- Cu3Ti [#59]: HSE06 hybrid DFT computed band gap 0.00 eV
- Cr3HfC2N2 [#2]: HSE06 hybrid DFT density of electronic states g(E) within roughly 0.4 eV on either side of the Fermi level 0.212 states/eV per atom
- AlCo2Si2 [#164], Au incorporated on the Al sublattice, 1 in every 6 substituted: SCAN+rVV10 (remark: doubtful: it includes the strain energy of another functional's geometry) substitution energy E_sub 2.29 eV
- KAgCl3 [C2/c], neutral Ag interstitial, 30-atom cell, from the pure elements: r2SCAN meta-GGA (remark: doubtful) energy of formation -0.39 eV
- ordered Ge0.6875Si0.3125 [#1], C incorporated on the Ge sublattice (site 1 of 11), 1 in every 44 substituted: r2SCAN meta-GGA unit-cell parameter a 3.930 Å, lattice constant b 6.808 Å, length of lattice vector c 13.04 Å, doped-site bond distance d_avg, averaged over the 4 nearest neighbours 2.084 Å, relative change in mean atomic volume -1.872 %
- Ga2MgSe2Te2 [#5], Li incorporated on the Mg sublattice, 1 in every 5 substituted: BEEF-vdW (remark: doubtful: the moment doesn't fit the electron count, so bands are partly filled on this k-mesh) computed widest band gap in the vicinity of the Fermi level 1.492 eV, computed energy gap between occupied and unoccupied states 0.000 eV
- PbYb [#123], (110) slab, t_film = 7.5 Å: DFT (PBEsol) surface energy γ 0.69 J m⁻²
- AlRu6Ti5 [#71], (001) slab, t_film = 12.9 Å: HSE12s computed band gap 0.00 eV
- mcbirneyite (copper(II) orthovanadate): DFT-LDA computed energy gap between occupied and unoccupied states 0.291 eV
- rock-salt SnAs [Fm-3m], (110) surface, 4.0 Å film: r2SCAN meta-GGA mean nearest-neighbour distance 2.701 Å, separation of the film's two opposite outermost atomic planes 2.709 Å, minimum distance between any two atoms 2.701 Å
- GeSi8C [R3m]: HSE06 hybrid DFT computed band gap 0.00 eV
- Pd2Te [#139], (001) slab, t_film = 16.5 Å: r2SCAN meta-GGA electron work function 4.11 eV
- FeCoPtNi [Pmmm], Cu substituting for Co, 12.5% Cu: DFT (PBEsol) unit-cell parameter a 3.593 Å, lattice constant b 3.617 Å, length of lattice vector c 3.679 Å, doped-site bond distance d_avg, averaged over the 12 nearest neighbours 2.587 Å, relative change in mean atomic volume 0.337 %
- Cu4Pd4Pt [#139], (001) slab, t_film = 5.6 Å: HSE06 hybrid DFT density of electronic states g(E) within roughly 0.2 eV on either side of the Fermi level 0.285 states/eV per atom
- Sn2Fe13Ge [#123]: PET-OMat-S (machine-learned potential) bulk modulus B_0 119 GPa
- Au3In3Sb [R-3], (10-11) surface, 13.2 Å film: MACE-MPA-0 (machine-learned potential) surface energy γ 0.42 J m⁻²
- BeK2Rb2As2, (11-20)-cut slab, ≈8-Å-thick layer with the outermost Be substituted by Fe, indices in the ordered crystal's lattice basis: DFT (PBEsol) net magnetic moment μ 0.38 μB/atom
- PdAg3 [Pmmn], neutral Pd-on-Ag antisite (site 2 of 2), 32-atom cell, Pd-rich: DFT (PBEsol) energy of formation -0.04 eV
- Rh2Cr, (010)-cut slab, approximately 14 Å in thickness, {10-10}-oriented in the parent hexagonal frame, iridium in place of the outermost rhodium: BLYP electron work function 4.67 eV
- TlMgCsCl6 [#149], Se incorporated on the Cl sublattice, 1 in every 18 substituted: AM05 (remark: doubtful: it includes the strain energy of another functional's geometry) substitution energy E_sub 2.40 eV
- YNbSn [P4/nmm]: SCAN+rVV10 density of electronic states g(E) within roughly 0.4 eV on either side of the Fermi level 0.766 states/eV per atom
- Zr2PdAl [P4/mmm], (110) surface, 10.6 Å film: DFT (PBEsol) surface energy γ 1.74 J m⁻²
- Cd2STe [Pmc21], (010) surface, 22.5 Å film: DFT-LDA valence band maximum below the vacuum level 5.43 eV
- GaRuU [#157], neutral vacant Ru site (next to 3 Ga and 6 U), 27-site supercell: DFT (PBEsol) (remark: doubtful) net spin magnetisation per cell 0.505 μ_B
- Si2Te3 (silicon sesquitelluride), neutral antisite Si on the Te sublattice in a sheet, 30-site supercell: HSE06 hybrid DFT density of electronic states g(E) within roughly 0.4 eV on either side of the Fermi level 0.244 states/eV per atom
- Sc2RuCo [Fm-3m], Mn substituting for Co, 1 in 8: DFT-LDA density of electronic states g(E) within roughly 0.4 eV on either side of the Fermi level 0.730 states/eV per atom, degree of spin polarisation around E_F -10.38 %, net spin magnetisation per cell 3.571 μ_B, maximum local spin moment 3.094 μ_B
- NiSrH6 [#166], neutral native H interstitial, relative to the pure elements, supercell of 32 atoms: TPSS (remark: doubtful: it includes the strain energy of another functional's geometry) energy of formation 1.11 eV
- CaTi2Ga4 [I4/mmm], neutral Ti vacancy, 28-atom cell: r2SCAN meta-GGA density of electronic states g(E) within roughly 0.4 eV on either side of the Fermi level 0.722 states/eV per atom
- ordered PtSn0.75Ge0.25Se [#1]: r2SCAN meta-GGA electron band mass 0.17 m0
- Mo2WSSe5 [#8], two-dimensional crystal, 1 ML: TASK (remark: doubtful) E_vac − E_CBM 3.70 eV
- rhombohedral potassium metaniobate, Mn incorporated on the Nb sublattice, 1 in every 7 substituted: r2SCAN-L (remark: doubtful: it includes the strain energy of another functional's geometry) substitution energy E_sub 5.83 eV
- GaCoFeTi [#216], neutral vacant Co site, relative to the pure elements, supercell of 32 atoms: DFT (PBEsol) energy of formation 2.03 eV